Computed values

Q: What does a learned potential (on structures that it relaxed and DFT didn't) give for HfPbTl$_2$Se$_4$ (C2/c, #15) (ion: Tl, by: vacancy, directions: 1)?
A: The diffusion barrier of thallium vacancies along the easiest route, computed with a machine-learning force field (MLFF) is 0.72 eV.